DFT results

DD-RSH-CAM gives a substitutional beryllium dopant (BeSi) in diamond cubic Si a shortest Be–Si separation, defect charge 0 of 2.18 Å, a Be dopant offset from the lattice site at q = 0 of 0.03 Å, a shortest Be–Si separation, defect charge -1 of 2.19 Å and a Be dopant offset from the lattice site at q = -1 of 0.01 Å.